We ran r²SCAN+D3(BJ) on SnPt4S3Se7 [P3m1] (-2.25% biaxial strain in the (0001) plane) and found that its strain energy Es is 12.41 meV per atom and its average in-plane stress (tensile positive) is -4.184 GPa. When Al2S2Se [I4_1md] is calculated with PET-OMat-S (machine-learned potential), the E_f is -1.01 eV/atom.